Simulation summary

zero-bias MIM junction of FE Hf0.5Zr0.5O2(111) (Pca2_1) with Ru(0001) on both sides, 6 cation planes thick, ordered alloy, hcp Ru strained to fit the film, abrupt single-domain model, polarization counted from cubic fluorite, with Ta in place of all the outermost cations and 1/2 O added for each outermost cation at its top interface, polarized away from the top interface, at the interface that the polarization points toward | r2SCAN+rVV10 (remark: not checked against measurements) | surface density of contacts between the film's Hf and the electrode's Ru 13.3 per nm² | min. contact length (film Hf to electrode Ru) 2.97 angstrom | average Hf–Ru contact length (Hf in the film, Ru in the electrode) 3.27 angstrom